Simulation summary

formula & space group & functional & remark & result \\
\hline
NbGa & Cmmm, #65 & MS-B86bl & - & energy of formation -0.31 eV/atom \\
In4AlN3Sb2 & Cm, #8 & HSEsol+SOC & - & calculated band gap 0.00 eV \\
LiYTe2 & R-3m & hybrid DFT (HSE06) & - & mean electron mass 0.38 m_e \\
Ta3TeS & Cmcm, #63 & DFT (r2SCAN) & doubtful: it includes the strain energy of another functional's geometry & energy of mixing from Ta3Te2 and Ta3S2 in the I4/mmm structure -22.65 meV/atom \\